Computed values

When KRbLiVTe$_{4}$ (space group I$\bar{4}$, No. 82) is calculated with HSE06, the average volume per atom is 38 Å3/atom. We ran mBEEF on MgY$_{2}$ZrN$_{4}$ (space group I$\bar{4}$2m, No. 121) and found that its average volume per atom is 16 Å3/atom.